Computed values

AuGaSe2(010) surface (Cc) by r2SCAN+rVV10 -> surface energy 0.45 J/m2
Cs2Mg3SnP4 (Cm), (001) surface by r2SCAN (remark: may be polar) -> surface energy 0.41 J/m2
Rb12Au6O(2-1-13) surface (R-3) by r2SCAN+rVV10 (remark: perhaps lowered by a distortion) -> surface energy 0.20 J/m2
ZrVO4(111) surface (P2/c) by r2SCAN -> surface energy 1.25 J/m2
La2InGe2(201) surface (P4/mbm) by r2SCAN+rVV10 -> surface energy 1.02 J/m2
Fe2Ni9Sb(001) surface (P4/mmm) by r2SCAN -> surface energy 1.52 J/m2
Ag3In2 (P-3m1), (01-11) surface by r2SCAN -> surface energy 0.78 J/m2
Ga2GeTe(101) surface (I-42d) by r2SCAN (remark: may be polar) -> surface energy 0.70 J/m2